Calculations on Ag7Al (P-1) with HSEsol yield a density of states N(E) averaged over approximately E_F ± 0.4 eV of 0.236 states/eV per atom.
With DFT (PBEsol), we obtain for cubic Cr₄Fe₈AlGa₃ (P4̄3m, No. 215) (remark: doubtful) a density of states N(E) averaged over approximately E_F ± 0.4 eV of 0.861 states/eV per atom, a near-E_F spin polarization of -18.98 %, a largest atomic spin magnetic moment of 2.282 μ_B and a ΔH_mix relative to CrFe₂Al (F4̄3m) and CrFe₂Ga (F4̄3m) of 0.130 meV per atom.
Calculations on Sr3Zn2Sn4 (C2/m) with HSE06 hybrid DFT yield a density of states N(E) averaged over approximately E_F ± 0.4 eV of 0.187 states/eV per atom.
Calculations on a neutral cobalt antisite on the nickel site (site 2 of 2) in trigonal FeCo₈Ni₃ (P3̄1m, No. 162) (36-atom supercell) with DFT-LDA yield a density of states N(E) averaged over approximately E_F ± 0.4 eV of 1.256 states/eV per atom, a near-E_F spin polarization of -47.38 %, a total magnetization of the cell of 52.22 μ_B and a largest atomic spin magnetic moment of 2.337 μ_B.
Calculations on monoclinic LaPd₈Cu₄ (C2/m, No. 12) with HSE06 hybrid DFT yield a density of states N(E) averaged over approximately E_F ± 0.4 eV of 0.321 states/eV per atom.
Calculations on δ-AuSn (P6₃/mmc, No. 194) with HSE06 hybrid DFT yield a density of states N(E) averaged over approximately E_F ± 0.4 eV of 0.273 states/eV per atom.
Calculations on molybdenum on the germanium site in inverse Heusler Fe₂CoGe (x_Mo = 25%) with DFT (PBEsol) yield a density of states N(E) averaged over approximately E_F ± 0.4 eV of 0.718 states/eV per atom, a near-E_F spin polarization of -13.25 %, a total magnetization of the cell of 20.09 μ_B and a largest atomic spin magnetic moment of 2.744 μ_B.
With HSE12s, we obtain for orthorhombic BaCu₂P₄ (Fddd, No. 70) a density of states N(E) averaged over approximately E_F ± 0.4 eV of 0.070 states/eV per atom.
Calculations on a neutral Cu-on-Si antisite in Zr2Cu2GeSiSb2 (P-4m2) (32-atom cell) with BEEF-vdW yield a density of states N(E) averaged over approximately E_F ± 0.4 eV of 0.288 states/eV per atom.
With HSE12s, we obtain for rhombohedral Hf₂Nb₂VC₅ (R3̄m, No. 166) a density of states N(E) averaged over approximately E_F ± 0.4 eV of 0.237 states/eV per atom.
Calculations on phosphorus on the selenium site in tetragonal La₅CSe₄ (I4, No. 79) (1-in-12 replacement) with DFT (PBEsol) yield a density of states N(E) averaged over approximately E_F ± 0.4 eV of 0.442 states/eV per atom.
With r2SCAN meta-GGA, we obtain for orthorhombic YURh₄B₄C₂ (Cmmm, No. 65) a density of states N(E) averaged over approximately E_F ± 0.4 eV of 0.483 states/eV per atom, a near-E_F spin polarization of 45.26 % and a largest atomic spin magnetic moment of 1.867 μ_B.
Calculations on orthorhombic TiTe₅ (Cmcm, No. 63) with DFT-LDA (remark: doubtful) yield a density of states N(E) averaged over approximately E_F ± 0.4 eV of 0.262 states/eV per atom.
Calculations on monoclinic Bi₅S₇ (C2/m, No. 12) with DFT-LDA yield a density of states N(E) averaged over approximately E_F ± 0.4 eV of 0.298 states/eV per atom.
Calculations on a neutral iridium vacancy (next to 5 Ir and 7 Rh) in triclinic Ir₂Rh₃ (P1̄, No. 2) (30-atom supercell) with DFT (PBEsol) (remark: doubtful: it relaxed to a cell whose proportions differ from the given one's by over 8%) yield a density of states N(E) averaged over approximately E_F ± 0.4 eV of 1.166 states/eV per atom.
With DFT (PBEsol), we obtain for tetragonal WPd₄ (I4/m, No. 87) a density of states N(E) averaged over approximately E_F ± 0.4 eV of 0.690 states/eV per atom.